Simulation summary

Compound & Space group & System & Functional & Remark & log₁₀ D (D in m²/s) at 100 °C & log₁₀ D (D in m²/s) at 400 °C & log₁₀ D (D in m²/s) at 800 °C & Arrhenius activation energy Ea of diffusion at 400 °C [eV] & log10 of the diffusion pre-exponential factor D0 (m²/s) at 400 °C \\
\hline
PtAl2 & Fm-3m, #225 & interstitial H diffusion, over-barrier hopping only & PBEsol + harmonic transition-state theory on rescaled r²SCAN geometries and vibrations & not checked against measurements; the saddle has a very soft mode, so its vibrations are rough & -10.2 & -8.5 & -7.7 & 0.29 & -6.3 \\